Calculated properties

Crystal & Space group & Theory & Remark & E$_{f}$ [eV per atom] \\
\hline
Pb$_{4}$SnTe$_{5}$ & #166 & DFT (PBEsol) & - & -0.36 \\
Ta$_{2}$VN$_{3}$ & #190 & PET-OMat-S (machine-learned potential) & - & -1.09 \\
Ta2NbSiC4 & P3m1 & SCAN & doubtful: it includes the strain energy of another functional's geometry & -0.02 \\
Ti$_{2}$PtNiGe$_{2}$ & #160 & MACE-MPA-0 (machine-learned potential) & - & -0.72 \\